gas-phase reaction Si(CF3)(OMe)3 → Si(OMe)3 + CF3 / a collision-limit estimate on ωB97M-V//PBE0-D3(BJ) (remark: not checked against measurements) / log10 k∞ (s⁻¹), upper bound, 200 °C -24.9 / log10 k∞ (s⁻¹), upper bound, 300 °C -17.1 / log10 k∞ (s⁻¹), upper bound, 400 °C -11.7
amorphous In-Ga-Zn oxide (In:Ga:Zn = 1:2:1), O atom (bonded to 2 In and 1 Ga; 3.65 Å from the defect) at interstitial H (charge -1; as H on metal; nearest metals Ga at 1.7 Å, In at 2.1 Å, In at 2.4 Å, Zn at 2.8 Å and In at 3.0 Å) / HSE06 on r2SCAN geometries (remark: such values missed their lab check; a learned potential made the glass; usually not the lowest form at this charge; includes a lasting rearrangement of the glass) / C_Q (e²qQ/h) of ¹⁷O 4.93 MHz
amorphous Al2O3 with 7.2 OH/nm², reaction O-H* + Ru(C6H6)(chd) → O-Ru(chd)(C6H6·H)* (Ru(C6H6)(chd) = (benzene)(1,3-cyclohexadiene)ruthenium), A = 1.11 nm² per cell / HSE06-D3(BJ)//r2SCAN+rVV10 (remark: r2SCAN+rVV10 missed its lab check on barriers; a lower path may exist; one patch of a glass that a learned potential made; the slab has a lower form) / TS energy relative to separated reactants 1.13 eV
Si(100)-(2×1) surface with all dimers doubly occupied by Cl (one per dimer atom), one impact of a neutral 35 eV Ar atom, incident along the normal, aimed at a point 0.1 Å from the highest Si atom, on a line that passes 0.75 Å from Cl 1.9 Å above the top and 0.10 Å from Si at the top, slab at 0 K, depths below the host's highest atom, negative above it / r2SCAN molecular dynamics (remark: one trajectory, not a mean) / distance from the projectile to the nearest atom at 31.4 fs 2.32 Å / distance from the projectile to the nearest atom at 41.3 fs 2.17 Å / distance from the projectile to the nearest atom at 83.2 fs 2.60 Å / distance from the projectile to the nearest atom at 155.2 fs 2.84 Å / distance from the projectile to the nearest atom at 215.2 fs 3.13 Å / distance from the projectile to the nearest atom at 269 fs 3.91 Å
rock salt Al0.75Sc0.25N with La on 8.33% of the cation sites, stress-free, one quasi-random Al32Sc12La4N48 cell / r2SCAN+rVV10 (remark: this method missed its lab check) / energy relative to the wurtzite phase 281.4 meV per formula unit
Ru(10-11) with adsorbed CCC(C)CCHC(C)O / rev-vdW-DF2 / net Bader charge of the adsorbate -2.09 e / adsorbate-induced work function change, one adsorbate per 0.93 nm² 0.51 eV / highest unscaled harmonic adsorbate frequency ω_max 3042 cm^-1
gaseous SiCl(OMe)2⁺, singlet, cation of: chlorodimethoxosilicon / ωB97X-D3(BJ) / ZPE 2.423 eV
bixbyite In2O3 (Ia-3), Sn on In's site next to a vacancy of In, charge -1, spin 1/2, on the In site with 6 O at a mean 2.18 Å and the In site with 6 O at a mean 2.19 Å, about C1 symmetry, nucleus: In with 6 O at 2.11 to 2.24 Å, 2.23 Å from the atom with the most spin / DFT-HSE06 (remark: this charge is never the stable one) / NQCC of ¹¹⁵In 157 MHz / quadrupolar asymmetry parameter ηQ 0.53 / integrated spin magnetization in the atom's Voronoi volume -0.006 electrons / net s-electron spin within the atom's projector augmented-wave sphere -0.006 electrons / integrated p spin density inside the atomic PAW sphere -0.005 electrons / d contribution to the site's PAW-sphere spin magnetisation 0.002 electrons
vacancy of P in free-standing monolayer phosphorene / dielectric-dependent range-separated hybrid r2SCAN (remark: such values missed their lab check) / (0/−) defect level above the top of the valence band 1.35 eV / (0/−) defect level below the bottom of the conduction band 0.80 eV / defect level ε(0/-1) with respect to the vacuum level -4.41 eV
Mn/graphene (single adatom), unreacted with the surface / r2SCAN+rVV10 (remark: this method missed its lab check) / energy released on adsorbing a free atom from vacuum (positive if exothermic) 0.41 eV
[Cu(CH2N5)(H2O)] species in an aqueous medium, linear, singlet, ligand bound by 1 ring N; ligand, in any protonation state: 5-aminotetrazolate / ωB97M-V/SMD//B3LYP-D4 with no outer waters / IAO partial charge of Cu 0.71 e / intrinsic atomic orbital charge on the 5-aminotetrazolate ligand -0.81 e / IAO-derived charge of the aquo ligand 0.11 e / IAO partial charge of the most positively charged hydrogen atom 0.448 e
β-Si3N4 (P63/m), interstitial Rh, charge -1, atom: N with 3 Si at 1.74 to 1.76 Å and 1 Rh at 2.35 Å, 2.4 Å from the defect / DFT-r2SCAN / ground-state partial charge on nitrogen from Bader analysis -2.29 e / Δq_Bader(N) relative to the pristine bulk 0.02 e
W on Ga's site near the interface of amorphous SiO2 on amorphous InGaZnO4, 6.1 Å into the amorphous InGaZnO4 from interface 1 / HISS (remark: one site in one model; shallow levels aren't counted; includes a wider rearrangement of the stack) / most stable defect charge state with the Fermi energy at the amorphous InGaZnO4 valence-band edge 3 e / stable charge q with the Fermi energy at the amorphous InGaZnO4 conduction-band edge 2 e
(010) YF3, reaction Y* + 3 F* + Ga(NMe2)3(g) → Y vacancy + YF2(NMe2)(g) + GaF(NMe2)2(g) at a top Y atom (originally bonded to 8 F), surface area of 1.66 nm² per cell / HSE06-D3(BJ)//r2SCAN+rVV10 (remark: r2SCAN+rVV10 missed its lab check on which materials etch) / ΔE_rxn per atom removed (overall reaction) 6.61 eV
NiSi (Pnma, No. 62), free-standing (001) slab, 0.84 nm thick,, 12-atomic-layer slab, both surfaces Si-terminated, unrelaxed spacing of 0.59 Å to the subsurface Ni layer, ordered N adlayer (5.9 atoms/nm²) on the top surface, T = 300 K, transport along [100] / DFT-r2SCAN (remark: not checked against measurements) / ballistic conductance per unit width 4.79 G₀/nm / ballistic Landauer conductance per cross-sectional area G/A 0.445 ×10¹⁵ S/m² / ballistic G/A as a fraction of the bulk value 0.687 / CRTA conductivity divided by the bulk value at identical τ 0.325
reaction Ti(N(CH3)2)4(g) + 3/2 [Al(N(CH3)2)3]2(g) → Al3Ti(s) + 13 CH3NCH2(g) + 13/2 H2(g) / rev-vdW-DF2 (remark: this method missed its lab check, putting depositions too far uphill) / electronic energy of reaction 20.90 eV / reaction free energy at 200 °C with each gas at 1 bar 6.21 eV / reaction free energy at 300 °C with each gas at 1 bar 3.65 eV / reaction free energy at 400 °C with each gas at 1 bar 1.07 eV
GaN, complex of an oxygen atom occupying a nitrogen lattice site and a gallium vacancy, charge -1, spin 1/2, about C1 symmetry, nucleus: N with 4 Ga at 1.95 to 1.96 Å, 2.98 Å from the atom with the most spin / PBEsol on HSE06 geometries / ¹⁴N Fermi contact hyperfine constant 2.49 MHz / ¹⁴N anisotropic hyperfine constant b (A∥ = a + 2b) 2.28 MHz / ¹⁴N quadrupole coupling constant e²qQ/h 0.09 MHz / integrated spin magnetization in the atom's Voronoi volume 0.042 electrons
H atom transfer from adsorbed SiHBr to the Si-terminated (112) surface of tetragonal WSi2, leaving SiBr* / rev-vdW-DF2 (remark: the barrier may be too low, as DFT didn't follow the whole path) / r(Si···H) of the scissile bond in the transition structure 2.00 Å / imaginary frequency of the transition state (magnitude, rigid slab) 398 cm^-1 / total net Bader charge of the adsorbed species in the TS geometry -0.33 e / zero-point energy contribution to the forward activation barrier -0.06 eV
transition state for the gas-phase ligand-exchange reaction MoF5 + SiH2Cl2 → MoClF4 + SiH2ClF, on the S = 1/2 spin surface / ωB97X-D3(BJ) / distance between the Mo and F atoms of the bond being broken 2.09 Å / Mayer bond order of the breaking Mo–F bond 0.35 / distance between the Si and Cl atoms of the bond being broken 2.43 Å / Mayer bond order of the breaking Si–Cl bond 0.54 / forming Mo–Cl bond length 2.41 Å / Mayer bond order of the incipient Mo···Cl bond 0.73
the reaction MoH2Cp2* + H* → MoHCp2* + H2* on Mo(110) precovered with 4.6 H per nm², 1.75 nm² cell / RPBE//rev-vdW-DF2 (remark: only an estimate, as no saddle converged; the clean surface's value is doubtful; the clean surface's cell may differ in width) / change in transition-state energy from the clean surface, with both energies relative to the gas -0.39 eV
asymmetric 22.6° grain boundary (13 -11 3)/(7 13 -9) (Σ13) in CsCl-type NiAl / DFT-r2SCAN / largest-hole radius (distance to nearest atomic nucleus) 2.05 Å
amorphous InGaZnO4, O atom (bonded to 3 In and 1 Zn at 2.11 to 2.35 Å), defect-free, quenched sample 1 / r2SCAN with semicore states (remark: such values missed their lab check; a learned potential made the glass) / C_Q (e²qQ/h) of ¹⁷O -1.77 MHz
free-standing rutile (P42/mnm) GeO2(110) slab with 4 cation layers, 2×1 slab, coverage of 2 H2O per 36 Å² on each face / one-shot HSE06 on r2SCAN+rVV10 orbitals and geometries (remark: the same calculation in r2SCAN+rVV10 missed its lab check) / surface formation energy (mean of both faces, relative to the crystal and free H2O at 0 K) -0.08 J/m2 / ΔE per adsorbed H2O with respect to the clean film (negative when adsorption is favored) -1.241 eV
AlN, nitrogen-on-aluminum antisite defect, ground-state structure at each charge state q / DFT-HSE06 (remark: not checked against measurements) / (+1/0) charge transition level above the VBM at -1.5% hydrostatic volume change 2.219 eV / (+1/0) charge transition level above the VBM at +1.5% hydrostatic volume change 2.226 eV / Fermi level above EV at which the stable charge state changes between +1 and 0, with -2% biaxial strain in the (001) plane 2.383 eV / Fermi level above EV at which the stable charge state changes between +1 and 0, with +2% biaxial strain in the (001) plane 2.103 eV / ε(+1/0) − E_VBM for the lowest-energy orientation under [100] uniaxial stress at -1% strain 2.244 eV / ε(+1/0) − E_VBM for the lowest-energy orientation under [100] uniaxial stress at +1% strain 2.192 eV